Au4Zn2In (R-3m, No. 166) | DFT (r2SCAN) | Au 5d PDOS at E_F (states/eV/Au atom): 0.069 | Zn 3d PDOS at E_F (states/eV/Zn atom): 0.006 | In 5s PDOS at E_F (states/eV/In atom): 0.13 | In 5p PDOS at E_F (states/eV/In atom): 0.37
Sr2Au2Sb (C2/m) | r2SCAN+rVV10 | Sr 4d PDOS at E_F (states/eV/Sr atom): 0.31 | Au 5d PDOS at E_F (states/eV/Au atom): 0.057 | Sb 5s PDOS at E_F (states/eV/Sb atom): 0.017 | Sb 5p PDOS at E_F (states/eV/Sb atom): 0.50
Y2Ni4In3 (Cmce, No. 64) | DFT (r2SCAN) | Y 4d PDOS at E_F (states/eV/Y atom): 0.52 | Ni 3d PDOS at E_F (states/eV/Ni atom): 0.59 | In 5s PDOS at E_F (states/eV/In atom): 0.041 | In 5p PDOS at E_F (states/eV/In atom): 0.43
Sr3Ge5 (P-62m, No. 189) | DFT (r2SCAN) | Sr 4d PDOS at E_F (states/eV/Sr atom): 0.41 | Ge 4s PDOS at E_F (states/eV/Ge atom): 0.019 | Ge 4p PDOS at E_F (states/eV/Ge atom): 0.28
Ag2Au9Al4 (P-3m1, No. 164) | DFT (r2SCAN) | Ag 4d PDOS at E_F (states/eV/Ag atom): 0.048 | Au 5d PDOS at E_F (states/eV/Au atom): 0.077 | Al 3p PDOS at E_F (states/eV/Al atom): 0.39
Sc4RhCu2Al (R-3m, No. 166) | DFT (r2SCAN) | Sc 3d PDOS at E_F (states/eV/Sc atom): 0.76 | Rh 4d PDOS at E_F (states/eV/Rh atom): 0.18 | Cu 3d PDOS at E_F (states/eV/Cu atom): 0.11 | Al 3p PDOS at E_F (states/eV/Al atom): 0.27
Rb3U2NpS6 (C2/m, No. 12) | r2SCAN+rVV10 | U 6d PDOS at E_F (states/eV/U atom): 0.045 | U 5f PDOS at E_F (states/eV/U atom): 0.50 | Np 6d PDOS at E_F (states/eV/Np atom): 0.042 | Np 5f PDOS at E_F (states/eV/Np atom): 0.048 | S 3p PDOS at E_F (states/eV/S atom): 0.018
VNi2Ru (P4/mmm, No. 123) | DFT (r2SCAN) | V 3d PDOS at E_F (states/eV/V atom): 0.35 | Ni 3d PDOS at E_F (states/eV/Ni atom): 0.46 | Ru 4d PDOS at E_F (states/eV/Ru atom): 0.44
L12 Pt3Sn (Pm-3m, No. 221) | DFT (r2SCAN) | Pt 5d PDOS at E_F (states/eV/Pt atom): 0.38 | Sn 5s PDOS at E_F (states/eV/Sn atom): 0.00 | Sn 5p PDOS at E_F (states/eV/Sn atom): 0.067
CaLaNi4Sn2 (P-6m2) | DFT (r2SCAN) | Ca 3d PDOS at E_F (states/eV/Ca atom): 0.24 | La 5d PDOS at E_F (states/eV/La atom): 0.62 | La 4f PDOS at E_F (states/eV/La atom): 0.056 | Ni 3d PDOS at E_F (states/eV/Ni atom): 0.59 | Sn 5s PDOS at E_F (states/eV/Sn atom): 0.022 | Sn 5p PDOS at E_F (states/eV/Sn atom): 0.53
Y2Cu2Al (Immm, No. 71) | DFT (r2SCAN) | Y 4d PDOS at E_F (states/eV/Y atom): 1.08 | Cu 3d PDOS at E_F (states/eV/Cu atom): 0.090 | Al 3p PDOS at E_F (states/eV/Al atom): 0.47
Sc8Ge3BiTe4 (R-3m, No. 166) | DFT (r2SCAN) | Te 5p PDOS at E_F (states/eV/Te atom): 0.043
WAlGe (Fdd2, No. 43) | DFT (r2SCAN) | W 5d PDOS at E_F (states/eV/W atom): 1.09 | Al 3p PDOS at E_F (states/eV/Al atom): 0.10 | Ge 4s PDOS at E_F (states/eV/Ge atom): 0.015 | Ge 4p PDOS at E_F (states/eV/Ge atom): 0.088
Pd8PtGe2 (C2/m, No. 12) | DFT (r2SCAN) | Pd 4d PDOS at E_F (states/eV/Pd atom): 0.40 | Pt 5d PDOS at E_F (states/eV/Pt atom): 1.23 | Ge 4s PDOS at E_F (states/eV/Ge atom): 0.10 | Ge 4p PDOS at E_F (states/eV/Ge atom): 0.27
Sr3Al8 (Immm, No. 71) | DFT (r2SCAN) | Sr 4d PDOS at E_F (states/eV/Sr atom): 0.48 | Al 3p PDOS at E_F (states/eV/Al atom): 0.34
Ni9CuGa2 (P4/mmm, No. 123) | DFT (r2SCAN) | Ni 3d PDOS at E_F (states/eV/Ni atom): 0.70 | Cu 3d PDOS at E_F (states/eV/Cu atom): 0.36 | Ga 4s PDOS at E_F (states/eV/Ga atom): 0.11 | Ga 4p PDOS at E_F (states/eV/Ga atom): 0.15
HfPt5Ge (P4/mmm, No. 123) | DFT (r2SCAN) | Hf 5d PDOS at E_F (states/eV/Hf atom): 0.057 | Pt 5d PDOS at E_F (states/eV/Pt atom): 0.078 | Ge 4s PDOS at E_F (states/eV/Ge atom): 0.029 | Ge 4p PDOS at E_F (states/eV/Ge atom): 0.15
YbAg2Se2 (P-3m1, No. 164) | DFT (r2SCAN) | Ag 4d PDOS at E_F (states/eV/Ag atom): 0.002 | Yb 5d PDOS at E_F (states/eV/Yb atom): 0.005 | Yb 4f PDOS at E_F (states/eV/Yb atom): 1.47 | Se 4p PDOS at E_F (states/eV/Se atom): 0.013
YGa6Al (P4/mmm, No. 123) | DFT (r2SCAN) | Y 4d PDOS at E_F (states/eV/Y atom): 0.60 | Ga 4s PDOS at E_F (states/eV/Ga atom): 0.080 | Ga 4p PDOS at E_F (states/eV/Ga atom): 0.25 | Al 3p PDOS at E_F (states/eV/Al atom): 0.15
YIn2 (I41/amd, No. 141) | DFT (r2SCAN) | Y 4d PDOS at E_F (states/eV/Y atom): 0.90 | In 5s PDOS at E_F (states/eV/In atom): 0.044 | In 5p PDOS at E_F (states/eV/In atom): 0.34
Tl3Sr2CeSe6 (C2/m) | r2SCAN+rVV10 | Tl 6s PDOS at E_F (states/eV/Tl atom): 0.51 | Tl 6p PDOS at E_F (states/eV/Tl atom): 0.023 | Sr 4d PDOS at E_F (states/eV/Sr atom): 0.13 | Ce 5d PDOS at E_F (states/eV/Ce atom): 0.16 | Ce 4f PDOS at E_F (states/eV/Ce atom): 1.18 | Se 4p PDOS at E_F (states/eV/Se atom): 0.59
Fe5B2 (Cmmm, No. 65) | DFT (r2SCAN) | Fe 3d PDOS at E_F (states/eV/Fe atom): 0.36 | B 2p PDOS at E_F (states/eV/B atom): 0.17
Ti3Pd2In2 (R-3m) | DFT (r2SCAN) | Ti 3d PDOS at E_F (states/eV/Ti atom): 0.67 | Pd 4d PDOS at E_F (states/eV/Pd atom): 0.17 | In 5s PDOS at E_F (states/eV/In atom): 0.013 | In 5p PDOS at E_F (states/eV/In atom): 0.15
La2Au2SnGe (P3m1, No. 156) | DFT (r2SCAN) | La 5d PDOS at E_F (states/eV/La atom): 0.30 | La 4f PDOS at E_F (states/eV/La atom): 0.026 | Au 5d PDOS at E_F (states/eV/Au atom): 0.019 | Sn 5s PDOS at E_F (states/eV/Sn atom): 0.003 | Sn 5p PDOS at E_F (states/eV/Sn atom): 0.056 | Ge 4s PDOS at E_F (states/eV/Ge atom): 0.007